Computed values

SnSi2Ge3 (space group Cm, monoclinic)
functional: PBEsol
ΔHf: 0.06 eV atom⁻¹

Pt2Co2SiTi3 (space group Pm)
functional: PET-OMat-S (machine-learned potential)
ΔHf: -0.62 eV atom⁻¹

Na3BiSe3 (space group P213, cubic)
functional: LDA
remark: doubtful: it includes the strain energy of another functional's geometry
ΔHf: -0.81 eV atom⁻¹

BaMgAsCl (space group P4/nmm, tetragonal)
functional: PBEsol
ΔHf: -1.29 eV atom⁻¹

TiTaMoAl9 (space group Fmm2, orthorhombic)
functional: RPBE
remark: doubtful: it includes the strain energy of another functional's geometry
ΔHf: -0.35 eV atom⁻¹

SrZrNi4Si4 (space group P4mm, tetragonal)
functional: SevenNet-l3i5 (machine-learned potential)
ΔHf: -0.67 eV atom⁻¹

InGaTe2 (space group R3m, rhombohedral)
functional: PBEsol+D3
ΔHf: -0.29 eV atom⁻¹

ZrSi3C2Ge2 (space group P3m1)
functional: MACE-MPA-0 (machine-learned potential)
remark: doubtful: it includes the strain energy of another functional's geometry
ΔHf: 0.07 eV atom⁻¹

In6Te (space group R-3m, rhombohedral)
functional: MACE-MPA-0 (machine-learned potential)
ΔHf: 0.08 eV atom⁻¹

IrNiCu4Ga4 (space group P4mm, tetragonal)
functional: SevenNet-0 (machine-learned potential)
remark: doubtful: it relaxed to a cell whose proportions differ from the given one's by over 8%
ΔHf: -0.14 eV atom⁻¹

Ba3Ca3InBiO2 (space group P-4m2)
functional: SevenNet-0 (machine-learned potential)
ΔHf: -1.49 eV atom⁻¹

WReS4 (space group Pm, monoclinic)
functional: PBE+D3(BJ)
ΔHf: -0.71 eV atom⁻¹

tin carbide (space group I-4m2, tetragonal)
functional: r²SCAN
ΔHf: 1.26 eV atom⁻¹

chalcopyrite ZnGeAs2 (space group I-42d)
functional: SevenNet-l3i5 (machine-learned potential)
ΔHf: -0.17 eV atom⁻¹
expt.: formation enthalpy = -73.2 kJ/mol

W2Mo2Ge3Si5 (space group Amm2)
functional: r²SCAN
ΔHf: -0.21 eV atom⁻¹

Sb4NBr (space group P3m1)
functional: PBE
remark: doubtful: it includes the strain energy of another functional's geometry
ΔHf: 0.28 eV atom⁻¹